Calculated properties

According to PET-OMat-S (machine-learned potential), tetragonal TiMoCo3Al3 (P-4m2) (remark: without LO-TO splitting) has a highest zone-center phonon of 422 cm⁻¹.

At the PET-OMat-S (machine-learned potential) level, hexagonal ScLuZr6 (P-6m2) (remark: without LO-TO splitting) shows a highest zone-center phonon of 182 cm⁻¹.

At the r2SCAN+D3(BJ) level, C4H10N2O4 (P212121) (at 8 GPa) (remark: without LO-TO splitting) shows a highest zone-center phonon of 3622 cm⁻¹.

According to SevenNet-0+D3(BJ) (machine-learned potential), orthorhombic HfZr2SiO8 (Immm) (remark: without LO-TO splitting) has a highest zone-center phonon of 798 cm⁻¹.

At the MACE-MPA-0+D3(BJ) (machine-learned potential) level, orthorhombic SrPtO3 (Cmcm) (remark: without LO-TO splitting) shows a highest zone-center phonon of 558 cm⁻¹.

At the MACE-MPA-0+D3(BJ) (machine-learned potential) level, trigonal Rb3ClBr2 (P-3m1) (remark: without LO-TO splitting) shows a highest zone-center phonon of 146 cm⁻¹.

At the DFT-PBEsol level, orthorhombic Hf3GaC (Cmcm) (remark: without LO-TO splitting) shows a highest zone-center phonon of 604 cm⁻¹.

According to SevenNet-l3i5 (machine-learned potential), LaAgOSe (P4/nmm) (remark: without LO-TO splitting) has a highest zone-center phonon of 425 cm⁻¹.

At the PET-OMat-S (machine-learned potential) level, trigonal Ag7Sn2 (P-3m1) (remark: without LO-TO splitting) shows a highest zone-center phonon of 122 cm⁻¹.

According to DFT (LDA), tetragonal PdHgIn4 (P4/mmm) (remark: without LO-TO splitting) has a highest zone-center phonon of 175 cm⁻¹.

At the PET-OMat-S (machine-learned potential) level, V5Ru4Ni (P4/mmm) (remark: without LO-TO splitting) shows a highest zone-center phonon of 257 cm⁻¹.

According to rVV10, C6H3F5O3Se (P-1) (at 1.5 GPa) (remark: without LO-TO splitting) has a highest zone-center phonon of 3231 cm⁻¹.

According to MACE-MPA-0 (machine-learned potential), La2Sc4Sb2S (Cm) (remark: without LO-TO splitting) has a highest zone-center phonon of 298 cm⁻¹.

According to MACE-MPA-0 (machine-learned potential), MgHg3Se3Te (Pmm2) (remark: without LO-TO splitting) has a highest zone-center phonon of 187 cm⁻¹.

At the DFT (r2SCAN) level, monoclinic Bi4As3Se (Pm) (remark: without LO-TO splitting) shows a highest zone-center phonon of 175 cm⁻¹.

At the PET-MAD-S 1.6 (machine-learned potential) level, Sc5InN6 (P4/mmm) (remark: without LO-TO splitting) shows a highest zone-center phonon of 630 cm⁻¹.